Computed values

Hf4CdAlC2 in P-6m2, hexagonal
functional: r²SCAN
DOS within ~0.2 eV of E_F: 0.384 states/eV per atom

L21 LuAu2In, (001)-plane biaxial strain: +3%, cell clamped out of plane
functional: r²SCAN
DOS within ~0.2 eV of E_F: 0.404 states/eV per atom
mean Fermi speed: 9.289 10⁵ m/s
E_strain: 21.87 meV/atom
direction-averaged in-plane stress σ_ip (positive for tension): 5.699 GPa

GeSb2SeTe3 in Cm, monoclinic, -1% equibiaxial strain in (010)
functional: rev-vdW-DF2
E_strain: 1.386 meV/atom
direction-averaged in-plane stress σ_ip (positive for tension): -0.739 GPa

GdNaInHg in P4/nmm, tetragonal
functional: PET-OMat-S (machine-learned potential)
ΔH_f: -0.3 eV/atom

MgZn2SeTe2 in Imm2, orthorhombic, (001)-plane biaxial strain: -2.4%, cell clamped out of plane
functional: PBE+D3(BJ)
calculated E_g (direct): 1.598 eV

HfSnSe4 in P2/m, monoclinic, P = 4 GPa
functional: PBE+D3(BJ)
average volume per atom: 23 A^3/atom

InPb2NbO6 in P4/mmm, tetragonal
functional: HSE06@PBE
calculated E_g (direct): 3.303 eV

wurtzite InSb in P63mc
functional: PBE+D3(BJ)
lowest Γ-point phonon frequency excluding acoustic modes (imaginary reported as negative): 26.37 1/cm

ZrRuGe2Si2 in C2, monoclinic, uniaxially strained by -1% along [010]
functional: PBE
remark: doubtful: the average over energy may be far from the value at the Fermi level itself, and can even change the other way
DOS within ~0.2 eV of E_F: 0.289 states/eV per atom

Cs4Au6S5 in P31m, trigonal
functional: HSE06@PBE
calculated bandgap energy: 3.1 eV

MnC2O6 in P21/c, -1.2% biaxial strain in the (001) plane
functional: r2SCAN+D3(BJ)
maximum site-projected spin moment: 2.999 μB
E_strain: 0.440 meV/atom
direction-averaged in-plane stress σ_ip (positive for tension): -0.233 GPa

ordered GaP0.5As0.25Sb0.25 in I-4, tetragonal, +1.6% equibiaxial strain in (110)
functional: PBE
harmonic mean of the directional hole effective masses: 0.118 mₑ

ordered In0.5Al0.5P0.5Sb0.5 in P-4m2, tetragonal, cell parameters taken from InAlAsSb
functional: PBEsol
remark: without LO-TO splitting
highest phonon wavenumber at q = 0 (without LO–TO splitting): 350 1/cm

ordered Mg0.375Cd0.125Zn0.5O in Pm, monoclinic, uniaxially strained by -2% along [001]
functional: PBEsol
largest Mg–ligand distance in the first coordination shell: 1.996 Å
mean strain normal to the load axis: 0.650 %

ordered Sn0.3125Ge0.6875 in Pm, monoclinic, +1.6% equibiaxial strain in (001)
functional: PBEsol
E_strain: 4.973 meV/atom
direction-averaged in-plane stress σ_ip (positive for tension): 1.974 GPa

ordered In0.75Ga0.25Sb0.25P0.75 in R3m, rhombohedral, -1% equibiaxial strain in (0001)
functional: LDA
average volume per atom: 25 A^3/atom

SnSe (tin(II) selenide), sheet, strained +4.5% along both in-plane axes
functional: HSE06
ionization potential (IP): 5.0 eV

ZrPtS3Se, sheet
functional: PBE
mean nearest-neighbour (NN) spacing: 2.455 Å
z_max − z_min of the atomic positions: 3.127 Å
length of lattice vector a: 3.653 Å
unit cell dimension b: 6.051 Å
average of the 6 shortest interatomic distances from the Zr site: 2.598 Å

Ge2Sb2Te5 (GST225) in Cm, monoclinic, uniaxially strained by -2.4% along [001]
functional: PBEsol
average volume per atom: 29 A^3/atom

GeSi3C3Sn in P3m1, +1% uniaxial strain along [1-100], other dimensions held
functional: PBEsol
DOS within ~0.2 eV of E_F: 0.161 states/eV per atom

RuCoNi2Si8 in Cmmm, orthorhombic, +2.25% equibiaxial strain in (001)
functional: PBE
length of lattice vector a: 7.946 Å
unit cell dimension b: 11.21 Å
unit-cell parameter c: 3.755 Å
volumetric mass density: 4.983 g/cc
mean nearest-neighbour (NN) spacing: 2.362 Å
shortest center-to-vertex distance in the Si coordination polyhedron: 2.348 Å

TaNbS5 in I4mm, tetragonal
functional: PET-OMat-S (machine-learned potential)
average volume per atom: 35 A^3/atom

LiCo2OF3 in R3m, rhombohedral
functional: PBE+U
ΔH_f: -2.2 eV/atom

ordered Ge0.875Si0.125 in P3m1, trigonal
functional: PBE
remark: doubtful: it includes the strain energy of another functional's geometry
ΔH_f: 0.0 eV/atom